Simulation summary

Task: estimate the r2SCAN result for a Zn atom (bonded to 4 O; 2.45 Å from the defect) at interstitial H (charge -1; as a hydroxyl; nearest metals Ga at 2.3 Å, Ga at 2.3 Å, Zn at 2.4 Å, Zn at 2.5 Å and In at 3.2 Å) in InGaZnO4 quenched into the amorphous state at 270 K ps⁻¹ (remark: not checked against measurements; a learned potential made the glass; metals trap two of the electrons, and in HSE06 such forms are almost never as stable as charge +1; includes a lasting rearrangement of the glass; without the cell's charged background, about 0.2 eV higher per unit of positive charge; with the core hole its sign may differ).
Answer: Zn 1s BE shift (initial state only) vs. mean Zn BE of the defect-free film 0.50 eV and defect-induced initial-state shift in the Zn 1s binding energy of the same atom 0.24 eV